compound; space group; theory; D(E) averaged from about 0.4 eV below to about 0.4 eV above E_F [states/eV per atom]
TiNbRu2Al4; P-4m2; WC; 0.412